Calculated properties

When thermal ALD of Mo on Mo(110) from MoBr4, then AlH3(N(CH3)3) (doses: 10 Pa for 2 s then 100 Pa for 10 s, with 5 s purges) is calculated with a mean-field microkinetic model on r²SCAN+rVV10//rev-vdW-DF2 (worse than guessing on published processes) (remark: this model missed its lab check; some by-products' volatility is assumed; saturation is unsure, as dense layers rebuild the surface; the cycles deposit an excess of the co-reactant's metal, off the film's composition, with solid AlN favoured; the co-reactant alone keeps depositing its own metal), the net Mo deposition per ALD cycle at 200 °C is 5.2 atoms/nm².